## amorphous SiO2 with 4.1 OH per nm², bis(cyclopentadienyl)dimethylhafnium adsorbed on a full inhibitor layer of (dimethylamino)trimethylsilane (bound by SiMe3(NMe2) + H* → SiC3H9* + C2H7N; 2.8 per nm²), 1.45 nm² cell, gas at 10 Pa
transition-state theory on rev-vdW-DF2//r2SCAN+rVV10 results
remark: not checked against measurements; one patch of a glass that a learned potential made; the slab has a lower form; with estimated vibrations
log10 θ_eq of the intact molecule at 250 °C, neglecting reactions: -10.0